DFT results

Ru₂CoSn (space group F4̄3m, #216) | r2SCAN (remark: doubtful) | formation energy: 0.14 eV per atom